DFT results

Formula  Symmetry  System  Theory  Calculated band gap [eV]
Sr3Ag2Mg2P4  P-3m1  -2% biaxial strain in the (10-10) plane  HSE06  0.67
TaVP2  Imm2, orthorhombic  -  r²SCAN+D3(BJ)-ATM  0.00